Calculated properties

Formula & Space group & Functional & Remark & Formation energy referenced to the P3m1 phases of Pb$_{2}$SiGe$_{3}$ and Pb$_{2}$SiC$_{3}$ [meV atom⁻¹] \\
\hline
CGe$_{2}$Pb$_{2}$Si & P3m1, trigonal & rev-vdW-DF2 & doubtful: it includes the strain energy of another functional's geometry & 68.19 \\